DFT results

[r2SCAN with semicore states] low-density amorphous InGaZnO₄ (5.24 g/cm³), O atom (bonded to 1 In and 2 Ga at 1.87 to 2.07 Å), quenched sample no. 6, free of defects (remark: such values missed their lab check; a learned potential made the glass): NQCC C_Q for ¹⁷O = 4.88 MHz